First-principles data

atomic H adsorbed on Al/Cu-terminated η2-CuAl(001) (axes b < c < a) was studied in optB88-vdW//rev-vdW-DF2 (remark: the same calculation in rev-vdW-DF2 missed its lab check), where its formation energy relative to H2(g) equals -0.26 eV.

the CCF/Ir(100) adsorption system was studied in RPBE//rev-vdW-DF2 (remark: the same calculation in rev-vdW-DF2 missed its lab check), where its energy of formation from CH4(g), HF(g) and H2(g) equals 3.41 eV.